DFT results

Q: What does r2SCAN+rVV10 give for PaOI₃ (C2/m)?
A: The computed Eg is 1.15 eV.